DFT results

| formula | symmetry | system | functional | result |
|---|---|---|---|---|
| Tb4FeGa6Ge6 | Im-3m | - | DFT (r2SCAN) | volume 19 Å3/atom |
| CdGe15S48Si16 | No. 1 | - | hybrid DFT (HSE06) | theoretical band-gap energy (incl. SOC) 2.90 eV |
| Li3LuP2 | P-3m1 | - | r²SCAN+rVV10 | net spin moment 0.0 μB/atom |
| CoN16Pt7 | No. 148 | - | DFT (r2SCAN) | shear modulus 193 GPa; modulus of elasticity in tension 479 GPa |
| Ga3N3OZn | No. 156 | - | r²SCAN+U, scaled to measurement | r2SCAN+U-derived photon energy of Mn(II) emission 2.40 eV |
| Mg | No. 213 | - | r²SCAN+rVV10 | formation energy 0.0 eV/atom |
| DyGeRh | No. 62 | - | DFT (r2SCAN) | B0 130 GPa |
| α-GaTe | - | Ag interstitial defect (Ag_i) | r²SCAN+rVV10, against HSE06's band edges | donor depth below Ec 0.46 eV; acceptor charge transition level referenced to the VBM 1.22 eV; deepest defect energy level (above the VBM or below the CBM, whichever is closer) 0.46 eV |